At the HSE level, Sn2GeSi5 (#156) (-1.6% (0001) biaxial strain) (remark: without LO-TO splitting) shows a highest-frequency Γ mode without LO–TO splitting of 474 cm-1.
At the GGA-PBEsol level, Pb2Ru (#140) (remark: without LO-TO splitting) shows a highest-frequency Γ mode without LO–TO splitting of 181 cm-1.
At the GGA-PBEsol level, MnZnP2O7 (C2) (remark: without LO-TO splitting) shows a highest-frequency Γ mode without LO–TO splitting of 1078 cm-1.
According to MACE-MPA-0 (machine-learned potential), Ca2O2Cl3 (C2/m) (-3% uniaxial strain along [100]) (remark: doubtful: it relaxed to a cell whose proportions differ from the given one's by over 8%; without LO-TO splitting) has a highest-frequency Γ mode without LO–TO splitting of 1084 cm-1.
At the HSE level, A15 SnMo3 (#223) (-3% (001) biaxial strain) (remark: without LO-TO splitting) shows a highest-frequency Γ mode without LO–TO splitting of 284 cm-1.
According to HSE, HgCd4SSe4 (#160) (+0.8% (0001) biaxial strain) (remark: without LO-TO splitting) has a highest-frequency Γ mode without LO–TO splitting of 272 cm-1.
At the MEAM (force field) level, Ni5Ti (#65) ([001] axis strained uniaxially by -3%) (remark: without LO-TO splitting) shows a highest-frequency Γ mode without LO–TO splitting of 355 cm-1.
According to SevenNet-l3i5 (machine-learned potential), Au2Ni2SnSb (I4mm) (remark: without LO-TO splitting) has a highest-frequency Γ mode without LO–TO splitting of 175 cm-1.
According to PET-OMat-S (machine-learned potential), YSH (#194) (+1% (11-20) biaxial strain) (remark: without LO-TO splitting) has a highest-frequency Γ mode without LO–TO splitting of 1165 cm-1.
At the r²SCAN level, Zn2Hg2SeTe3 (P3m1) (-1.6% biaxial strain in the (10-10) plane) (remark: without LO-TO splitting) shows a highest-frequency Γ mode without LO–TO splitting of 191 cm-1.
At the GGA-PBEsol level, CsMg4P3 (P4/mmm) (remark: without LO-TO splitting) shows a highest-frequency Γ mode without LO–TO splitting of 357 cm-1.
According to r²SCAN, VTlCs2Se4 (#121) (at 0.5 GPa) (remark: without LO-TO splitting) has a highest-frequency Γ mode without LO–TO splitting of 382 cm-1.
According to BEEF-vdW, Sn2SSe (#141) (lattice fixed to that of Pb2SSe) (remark: without LO-TO splitting) has a highest-frequency Γ mode without LO–TO splitting of 138 cm-1.
At the HSE level, TiAuGa (F-43m) (on the lattice of HfAuGa) (remark: without LO-TO splitting) shows a highest-frequency Γ mode without LO–TO splitting of 193 cm-1.
According to GGA-PBEsol, AlGa2InSb4 (#156) (remark: without LO-TO splitting) has a highest-frequency Γ mode without LO–TO splitting of 311 cm-1.
At the GGA-PBEsol level, Mo3RuNb4 (#123) (remark: without LO-TO splitting) shows a highest-frequency Γ mode without LO–TO splitting of 262 cm-1.